Computed values

According to hybrid DFT (HSE06), a Lu-on-Hf substitution in monoclinic HfO2 (space group P2_1/c) (net spin 1 μB at charge 0 and 0 μB at charge -1) (remark: the same atoms are lower as another defect; from an extrapolated curve; such values missed their lab check) has a reorganisation energy λ for q = 0, starting at the q = -1 equilibrium geometry of 0.97 eV and a Huang-Rhys parameter for charge state 0, from the relaxed geometry of charge state -1 of 30.
According to DD-r²SCAN, Hf at an interstitial site in Si (net spin 2 μB at charge +2 and 3 μB at charge +1) (remark: the spin is unsure; such values missed their lab check) has a reorganisation energy λ for q = +2, starting at the q = +1 equilibrium geometry of 0.08 eV, a Huang-Rhys parameter for charge state +2, from the relaxed geometry of charge state +1 of 3.0, an energy of the effective phonon mode at charge +2, 1D configuration coordinate for the +2/+1 transition of 26 meV, a reorganisation energy λ for q = +1, starting at the q = +2 equilibrium geometry of 0.08 eV, a Huang-Rhys parameter for charge state +1, from the relaxed geometry of charge state +2 of 2.9 and an energy of the effective phonon mode at charge +1, 1D configuration coordinate for the +2/+1 transition of 27 meV.
At the hybrid DFT (HSE06) level, Ge on Ga's site next to interstitial H in wurtzite GaN (space group P63mc) (net spin 0 μB at charge +2 and 1 μB at charge +1, in a metastable form at charge +2) (remark: one charge is never the lowest (negative U); the pair isn't bound at some charges; from an extrapolated curve; such values missed their lab check) shows a reorganisation energy λ for q = +1, starting at the q = +2 equilibrium geometry of 1.75 eV and a Huang-Rhys parameter for charge state +1, from the relaxed geometry of charge state +2 of 57.
According to DFT (r2SCAN), an O-on-N substitution in β-Si3N4 (on the N site with 3 Si neighbours at a mean 1.73 Å, net spin 0 μB at charge +1 and 1 μB at charge 0) (remark: one charge is never the lowest (negative U); from an extrapolated curve; such values missed their lab check) has a reorganisation energy λ for q = 0, starting at the q = +1 equilibrium geometry of 2.94 eV.
According to DFT (r2SCAN), Ag at an interstitial site in 4H-SiC (net spin 1 μB at charge 0 and 0 μB at charge -1, in a metastable form at charge 0) (remark: one charge is never the lowest (negative U); such values missed their lab check) has a reorganisation energy λ for q = 0, starting at the q = -1 equilibrium geometry of 0.42 eV, a Huang-Rhys parameter for charge state 0, from the relaxed geometry of charge state -1 of 7.2, an energy of the effective phonon mode at charge 0, 1D configuration coordinate for the 0/-1 transition of 51 meV, a reorganisation energy λ for q = -1, starting at the q = 0 equilibrium geometry of 0.40 eV, a Huang-Rhys parameter for charge state -1, from the relaxed geometry of charge state 0 of 6.5 and an energy of the effective phonon mode at charge -1, 1D configuration coordinate for the 0/-1 transition of 53 meV.
At the HISS level, a P-on-O substitution in alpha-quartz SiO2 (space group P3_221) (net spin 1 μB at charge 0 and 0 μB at charge -1) (remark: such values missed their lab check) shows a reorganisation energy λ for q = 0, starting at the q = -1 equilibrium geometry of 1.03 eV, a Huang-Rhys parameter for charge state 0, from the relaxed geometry of charge state -1 of 19, an energy of the effective phonon mode at charge 0, 1D configuration coordinate for the 0/-1 transition of 42 meV, a reorganisation energy λ for q = -1, starting at the q = 0 equilibrium geometry of 1.03 eV, a Huang-Rhys parameter for charge state -1, from the relaxed geometry of charge state 0 of 19 and an energy of the effective phonon mode at charge -1, 1D configuration coordinate for the 0/-1 transition of 44 meV.